DFT results

r²SCAN predicts that CaGa$_2$Al$_6$ (space group P4/mmm, #123) has an imaginary part of the interband dielectric function at 0.5 eV of 63, an imaginary part of the interband dielectric function at 0.75 eV of 47, an imaginary part of the interband dielectric function at 1 eV of 50, an imaginary part of the interband dielectric function at 1.25 eV of 55, an imaginary part of the interband dielectric function at 1.5 eV of 47 and an imaginary part of the interband dielectric function at 2 eV of 40.
r²SCAN predicts that Ti$_2$CrRh (space group P4/mmm, #123) has an imaginary part of the interband dielectric function at 0.5 eV of 48, an imaginary part of the interband dielectric function at 0.75 eV of 51, an imaginary part of the interband dielectric function at 1 eV of 44, an imaginary part of the interband dielectric function at 1.25 eV of 37, an imaginary part of the interband dielectric function at 1.5 eV of 37 and an imaginary part of the interband dielectric function at 2 eV of 24.
r²SCAN gives Fe4CoPtSi2 (space group P-4m2) an imaginary part of the interband dielectric function at 3 eV of 11 and an imaginary part of the interband dielectric function at 5 eV of 9.0.
r²SCAN+rVV10 gives CaIn$_4$SnS$_8$ (space group R3m, #160) an imaginary part of the interband dielectric function at 0.5 eV of 0.02, an imaginary part of the interband dielectric function at 0.75 eV of 1.5, an imaginary part of the interband dielectric function at 1 eV of 0.94, an imaginary part of the interband dielectric function at 1.25 eV of 0.50, an imaginary part of the interband dielectric function at 1.5 eV of 0.95 and an imaginary part of the interband dielectric function at 2 eV of 0.73.
r²SCAN predicts that Co2CrGe (space group P4/mmm) has an imaginary part of the interband dielectric function at 3 eV of 24 and an imaginary part of the interband dielectric function at 5 eV of 11.
r²SCAN predicts that Sr$_2$Pt$_3$Ge$_5$ (space group Ibam, #72) has an imaginary part of the interband dielectric function at 0.5 eV of 63, an imaginary part of the interband dielectric function at 0.75 eV of 46, an imaginary part of the interband dielectric function at 1 eV of 38, an imaginary part of the interband dielectric function at 1.25 eV of 30, an imaginary part of the interband dielectric function at 1.5 eV of 22 and an imaginary part of the interband dielectric function at 2 eV of 16.
r²SCAN+rVV10 gives ordered Sc$_2$BiSb$_{0.5}$As$_{0.5}$ (space group P2/m, #10) an imaginary part of the interband dielectric function at 3 eV of 17 and an imaginary part of the interband dielectric function at 5 eV of 8.2.
r²SCAN gives Rb2Al2SnSi (space group P4mm) an imaginary part of the interband dielectric function at 0.5 eV of 1.4, an imaginary part of the interband dielectric function at 0.75 eV of 2.9, an imaginary part of the interband dielectric function at 1 eV of 4.1, an imaginary part of the interband dielectric function at 1.25 eV of 5.6, an imaginary part of the interband dielectric function at 1.5 eV of 6.0 and an imaginary part of the interband dielectric function at 2 eV of 7.5.